Calculated properties

| Formula | Space group | Case | Method | Remark | Result |
|---|---|---|---|---|---|
| IrSi | Pnma | Co diffusing by the vacancy mechanism, Si-site species + V_Si pair, cell setting with b < a < c | DFT-r2SCAN | - | Q_Bader(Co), lowest-energy state 0.53 e; m_Co, lowest-energy state 2.16 μ_B; relaxation volume Ω_rel of the lowest-energy state -3.3 Å3; shortest Co-Ir distance in the lowest-energy state 2.47 Å; shortest Co-Si distance in the lowest-energy state 2.59 Å |
| clean Co(0001) | - | surface Co atom (bonded to 9 Co, and to S of the adsorbate; 0.1 Å above the adsorbate-free surface's top heavy atom; one of 3 alike) beside reacted SF4 (split into F2S (on Co) and 2 × F (on Co)), coverage 1.19 × 10¹⁴ cm⁻² | r²SCAN on r²SCAN+rVV10 geometries | other products may be lower | net Bader charge of the cobalt atom in the ground state 0.02 e; Bader charge of Co with the core hole (hole charge included) -0.06 e; ground-state local spin moment of Co 1.48 μ_B; m_spin at the Co site (core hole present) 0.36 μ_B; peak-to-peak variation of the initial-state cobalt 2p3/2 shift among like atoms 0.07 eV |
| TiSi | Pnma | Co substituting for Ti (Co_Ti) | DFT-r2SCAN | - | q_Bader(Co) 0.02 e; atomic magnetic moment of cobalt 1.28 μ_B; relaxation volume -4.3 Å3; minimum Co-Si distance 2.44 Å |
| PtAl2 | Fm-3m | Co diffusing by the vacancy mechanism, substitutional on the Al site, paired with V_Al | DFT-r2SCAN | - | Q_Bader(Co), lowest-energy state -0.44 e; m_Co, lowest-energy state 1.30 μ_B; relaxation volume Ω_rel of the lowest-energy state -13.2 Å3; shortest Co-Al distance in the lowest-energy state 2.52 Å; shortest Co-Pt distance in the lowest-energy state 2.90 Å |
| single interstitial Co atom in a-GeO2 | - | charge state 0, averaged over cells | DFT-r2SCAN | a learned potential made the glass | Bader charge on the cobalt (Co) atom before migration 1.38 e; M_tot (initial state of migration) 3 μ_B; dNN(Co) in the initial state of migration 1.85 Å; strain energy of the amorphous host at the initial state of the hop 5.54 eV |
| bare AlN(10-10) | - | Co atom (in C12H10Co2O6; bonded to 6 C) of reacted dicobalt hexacarbonyl tert-butylacetylene (rearranged), coverage 0.59 per nm² | r²SCAN on r²SCAN+rVV10 geometries | other products may be lower; less sure, as electrons probably drifted into a level that the hole pulls down | Bader charge of Co with the core hole (hole charge included) 0.48 e; number of electrons gained by the adsorbate on core-hole formation from Bader analysis, which overestimates the charge transfer 0.41 |
| an extra Co atom in amorphous TeO2 | - | charge +2, mean over cells' lowest sites | DFT-r2SCAN | a learned potential made the glass | net atomic charge of Co from Bader analysis 1.35 e; M_tot 3 μ_B |
| CoSi | P2_13 | B20-type structure | DFT-r2SCAN | - | Bader charge of Co on the site beside 7 Si and 6 Co -0.56 e; Bader charge of Si on the site beside 7 Co and 6 Si 0.56 e |
| RuSi | Pm-3m | Co interstitial (Co_i) | DFT-r2SCAN | a structure wasn't relaxed in its final electronic state | q_Bader(Co) -0.95 e; atomic magnetic moment of cobalt 0 μ_B; relaxation volume 20.0 Å3; minimum Co-Si distance 2.03 Å; minimum Co-Ru distance 2.08 Å |
| bare (010) surface of NiSi (space group Pnma, b < a and b < c) | - | Co atom (bonded to 3 C, and to 2 Si and 2 Ni of the surface) of intact adsorbed CoCp(CO)2, coverage 0.89 × 10¹⁴ cm⁻² | r²SCAN on r²SCAN+rVV10 geometries | the thin slab distorts; the surface is metastable, as it has a lower form; partly dissociated, with a bond stretched by over 18% | net Bader charge of the cobalt atom in the ground state 0.04 e; Bader charge of Co with the core hole (hole charge included) 0.03 e; number of electrons gained by the adsorbate on core-hole formation from Bader analysis, which overestimates the charge transfer 0.83 |
| single interstitial Co atom in a-La2O3 | - | for q = 0, averaged over cells with only the lowest-energy site of each counted | DFT-r2SCAN | a learned potential made the glass; charge or spin leaves the guest in some cells | net atomic charge of Co from Bader analysis 0.17 e; M_tot 1.7 μ_B |